Computed values

Within r2SCAN, SrIr$_{2}$P$_{2}$ [P3$_{2}$21] is found to have an average phonon frequency of the Sr atoms of 130 cm^-1, an average phonon frequency of the Ir atoms of 134 cm^-1 and an average phonon frequency of the P atoms of 358 cm^-1.

Ru3IrO8 [Immm] was studied in r2SCAN, where its average phonon wavenumber equals 425 cm^-1, its Debye temperature θ$_{D}$ from the average phonon frequency equals 815 K, its width of the widest forbidden frequency range between phonon bands equals 47 cm^-1, its zero-point energy equals 79.0 meV/atom and its c$_{v}$ at 298 K equals 0.336 J g⁻¹ K⁻¹.

BaLa$_{2}$WO$_{7}$ [P2$_{1}$/c] was studied in r2SCAN, where its average phonon frequency of the Ba atoms equals 102 cm^-1, its average phonon frequency of the La atoms equals 137 cm^-1, its average phonon frequency of the W atoms equals 188 cm^-1 and its average phonon frequency of the O atoms equals 395 cm^-1.

PtCr$_{2}$O$_{6}$ [Pnnm] was studied in r2SCAN+U, where its average phonon frequency of the Pt atoms equals 203 cm^-1, its average phonon frequency of the Cr atoms equals 308 cm^-1 and its average phonon frequency of the O atoms equals 482 cm^-1.

MnIn$_{2}$Cr$_{2}$S$_{6}$ [C2/m] was studied in r2SCAN, where its average phonon wavenumber equals 187 cm^-1, its Debye temperature θ$_{D}$ from the average phonon frequency equals 358 K, its width of the widest forbidden frequency range between phonon bands equals 0 cm^-1, its zero-point energy equals 34.7 meV/atom and its c$_{v}$ at 298 K equals 0.438 J g⁻¹ K⁻¹.

Within r2SCAN+rVV10, SnSO$_{4}$ [P$\bar{1}$] is found to have an average phonon frequency of the Sn atoms of 104 cm^-1, an average phonon frequency of the S atoms of 675 cm^-1 and an average phonon frequency of the O atoms of 484 cm^-1.

BaSn3O4 [P-62c] was studied in r2SCAN, where its average phonon frequency of the Ba atoms equals 94 cm^-1, its average phonon frequency of the Sn atoms equals 143 cm^-1 and its average phonon frequency of the O atoms equals 372 cm^-1.

RbLiMoO$_{4}$ [Cc] was studied in r2SCAN, where its average phonon frequency of the Rb atoms equals 73 cm^-1, its average phonon frequency of the Li atoms equals 437 cm^-1, its average phonon frequency of the Mo atoms equals 290 cm^-1 and its average phonon frequency of the O atoms equals 418 cm^-1.

Within r2SCAN, monazite-type CaSeO$_{4}$ is found to have an average phonon frequency of the Ca atoms of 184 cm^-1, an average phonon frequency of the Se atoms of 341 cm^-1 and an average phonon frequency of the O atoms of 448 cm^-1.

Nb$_{2}$Co$_{2}$InSb [I$\bar{4}$2d] was studied in r2SCAN, where its average phonon frequency of the Nb atoms equals 186 cm^-1, its average phonon frequency of the Co atoms equals 233 cm^-1, its average phonon frequency of the In atoms equals 156 cm^-1 and its average phonon frequency of the Sb atoms equals 166 cm^-1.

Zr$_{3}$Pt$_{4}$Sb$_{4}$ [I$\bar{4}$2m] was studied in r2SCAN, where its average phonon frequency of the Zr atoms equals 191 cm^-1, its average phonon frequency of the Pt atoms equals 113 cm^-1 and its average phonon frequency of the Sb atoms equals 141 cm^-1.

Rb$_{2}$LiAsO$_{4}$ [Cmc2$_{1}$] was studied in r2SCAN, where its average phonon frequency of the Rb atoms equals 81 cm^-1, its average phonon frequency of the Li atoms equals 439 cm^-1, its average phonon frequency of the As atoms equals 321 cm^-1 and its average phonon frequency of the O atoms equals 413 cm^-1.

ZrGeSeS$_{3}$ [Cmc2$_{1}$] was studied in r2SCAN+rVV10, where its average phonon frequency of the Zr atoms equals 194 cm^-1, its average phonon frequency of the Ge atoms equals 175 cm^-1, its average phonon frequency of the Se atoms equals 154 cm^-1 and its average phonon frequency of the S atoms equals 251 cm^-1.

Within r2SCAN+rVV10, Sc$_{3}$AsTe$_{3}$ [P2$_{1}$/m] is found to have an average phonon frequency of the Sc atoms of 187 cm^-1, an average phonon frequency of the As atoms of 159 cm^-1 and an average phonon frequency of the Te atoms of 104 cm^-1.

Within r2SCAN+U, PbMnO(BO$_{3}$) [Pnma] is found to have an average phonon frequency of the Pb atoms of 82 cm^-1, an average phonon frequency of the Mn atoms of 283 cm^-1, an average phonon frequency of the B atoms of 875 cm^-1 and an average phonon frequency of the O atoms of 468 cm^-1.

SnTeSe [C2/m] was studied in r2SCAN+rVV10, where its average phonon frequency of the Sn atoms equals 117 cm^-1, its average phonon frequency of the Te atoms equals 98 cm^-1 and its average phonon frequency of the Se atoms equals 130 cm^-1.

Within r2SCAN, CaPtSbO$_{6}$ [P$\bar{3}$1c] is found to have an average phonon wavenumber of 365 cm^-1, a Debye temperature θ$_{D}$ from the average phonon frequency of 700 K, a width of the widest forbidden frequency range between phonon bands of 93 cm^-1, a zero-point energy of 67.9 meV/atom and a c$_{v}$ at 298 K of 0.374 J g⁻¹ K⁻¹.

Within r2SCAN, Cs$_{2}$PdF$_{6}$ [Fm$\bar{3}$m] is found to have an average phonon frequency of the Cs atoms of 60 cm^-1, an average phonon frequency of the Pd atoms of 269 cm^-1 and an average phonon frequency of the F atoms of 293 cm^-1.

Cu2NiMn3O8 [R-3m] was studied in r2SCAN+U, where its average phonon wavenumber equals 353 cm^-1, its Debye temperature θ$_{D}$ from the average phonon frequency equals 677 K, its width of the widest forbidden frequency range between phonon bands equals 0 cm^-1, its zero-point energy equals 65.7 meV/atom and its c$_{v}$ at 298 K equals 0.564 J g⁻¹ K⁻¹.

BiFeSbO$_{6}$ [P312] was studied in r2SCAN+U, where its average phonon frequency of the Bi atoms equals 106 cm^-1, its average phonon frequency of the Fe atoms equals 256 cm^-1, its average phonon frequency of the Sb atoms equals 223 cm^-1 and its average phonon frequency of the O atoms equals 402 cm^-1.

Within r2SCAN, Sr$_{4}$Zr$_{3}$TiO$_{12}$ [P$\bar{1}$] is found to have an average phonon frequency of the Sr atoms of 125 cm^-1, an average phonon frequency of the Zr atoms of 233 cm^-1, an average phonon frequency of the Ti atoms of 289 cm^-1 and an average phonon frequency of the O atoms of 380 cm^-1.

Within r2SCAN+rVV10, ZnSnSbAs [R3m] is found to have an average phonon frequency of the Zn atoms of 133 cm^-1, an average phonon frequency of the Sn atoms of 132 cm^-1, an average phonon frequency of the Sb atoms of 122 cm^-1 and an average phonon frequency of the As atoms of 162 cm^-1.

CuAu-ordered InGaP2 [P-4m2] was studied in r2SCAN, where its average phonon frequency of the In atoms equals 127 cm^-1, its average phonon frequency of the Ga atoms equals 169 cm^-1 and its average phonon frequency of the P atoms equals 303 cm^-1.

Mn2GaAl [Pmmm] was studied in r2SCAN, where its average phonon frequency of the Mn atoms equals 190 cm^-1, its average phonon frequency of the Ga atoms equals 162 cm^-1 and its average phonon frequency of the Al atoms equals 280 cm^-1.